Compound; Space group; Case; Theory; Remark; Result; expt.
HfTi2Pt4Sb4; I-42m, No. 121; -; r²SCAN; -; electron effective mass m* 0.85 m₀; -
CsRb3Se2; P-4m2, No. 115; -; r²SCAN; -; calculated minimum direct energy gap 2.164 eV; -
VAl2; P6/mmm, No. 191; -; r²SCAN; without LO-TO splitting; ω_max(Γ) 414 cm-1; -
ScB3N4; P-4m2, No. 115; using the AlB3N4 cell parameters; HSE; -; lowest optical phonon frequency at Γ (imaginary shown as negative) -56.58 cm-1; -
Ba3HfSnPbO9; P3m1, No. 156; -; GGA-PBEsol; doubtful; hole conductivity effective mass (directional harmonic mean) 1.125 m₀; -
InGa3PSb3; Pmm2; -; PET-MAD-S 1.6 (machine-learned potential); -; highest Γ-point phonon frequency of the simulation cell 321.9 cm-1; -
Al5AsSb4; I-4, No. 82; at 1.5 gigapascals; evGW0@PBEsol; -; calculated band-gap energy 1.65 eV; -
CaYAgTe3; Cmcm; -; r2SCAN+SOC; -; calculated band-gap energy 0.85 eV; -
TaPd2Ni; P4/mmm, No. 123; under biaxial strain of -1.2% in the (001) plane; GGA-PBEsol; -; "average DOS within approximately ±0.2 eV of the Fermi level 1.644 states/eV per atom; average vF 1.846 10⁵ m/s; spin polarization near the Fermi level 8.01 %; maximum spin magnetic moment on a single atom 0.101 μ_B; ΔE vs. the undeformed cell 4.420 meV per atom; mean in-plane stress (negative in compression) -4.201 GPa"; -
GeSi7C8; R3m, No. 160; -; r²SCAN; -; hole conductivity effective mass (directional harmonic mean) 0.597 m₀; -
Mo3Ni; Cmmm, No. 65; -; AM05; -; "average DOS within approximately ±0.2 eV of the Fermi level 0.811 states/eV per atom; average vF 4.621 10⁵ m/s"; -
Ga7P6Sb; R3m, No. 160; -; SevenNet-l3i5 (machine-learned potential); -; "stiffness matrix element C44 30.59 GPa; ν_VRH 0.282; empirical Vickers hardness estimate 5.204 GPa; longitudinal acoustic velocity (polycrystalline average) 5.140 km/s; isotropic aggregate VS 2.833 km/s; θD from elastic constants 335.6 K"; -
Sr2IrCd; Cm, No. 8; under biaxial strain of +0.75% in the (001) plane; GGA-PBEsol; without LO-TO splitting; ω_max(Γ) 176 cm-1; -
KLa2TaS4O2; P-1; -; GGA-PBEsol; -; "lowest optical phonon frequency at Γ (imaginary shown as negative) 54.74 cm-1; mean clamped-ion dielectric constant 6.411; n_avg (long-wavelength limit, mean over directions) 2.532"; -
SnPbSi2O8; P2/m, No. 10; -; N12; -; ΔEf -1.82 eV per atom; -
Pb3SnSeTe3; P4/mmm, No. 123; -; GGA-PBEsol; -; cell volume per atom 31.6 A^3/atom; -
Ga2Al3As2Sb3; R3m; at 1.5 GPa; r²SCAN; -; cell volume per atom 25.9 A^3/atom; -
LaYPt2; Amm2, No. 38; under biaxial strain of -0.8% in the (001) plane; HSE; -; calculated band-gap energy 0.00 eV; -
Hf2NiSi2; Immm, No. 71; -; GGA-PBEsol; -; ΔEf -0.91 eV per atom; -
MgV2Rh3; P4/mmm, No. 123; -; OFR2; -; net spin moment 0.27 μ_B/atom; -
low-cristobalite AlPO4; -; -; GGA-PBEsol; -; calculated band-gap energy 5.53 eV; AlPO4 (phase not stated): optical gap = 8.1 eV
AlCu3; P4/mmm; -; TM; -; "average DOS within approximately ±0.2 eV of the Fermi level 0.304 states/eV per atom; average vF 9.891 10⁵ m/s"; -
LuCoC2; Amm2, No. 38; under +1.5% shear between [001] and [010]; PET-OMat-S (machine-learned potential); without LO-TO splitting; ω_max(Γ) 1329 cm-1; -
FePb2; Fmmm, No. 69; -; HSE; -; calculated band-gap energy 0.00 eV; -